Computed values

Task: estimate the r2SCAN+U result for La2Gd2Cu2ZrTiO12 (space group P21).
Answer: site magnetic moment (max.) 6.83 μ_B, μ_0M 0.00 T and ferromagnetic stabilization energy relative to the lowest competing magnetic order -71.9 meV per magnetic atom

Task: estimate the DFT-r2SCAN result for Cs2TlCuVTe4 (space group Pna21) (remark: the magnetic order is undecided).
Answer: site magnetic moment (max.) 1.26 μ_B, μ_0M 0.03 T and ferromagnetic stabilization energy relative to the lowest competing magnetic order 0.0 meV per magnetic atom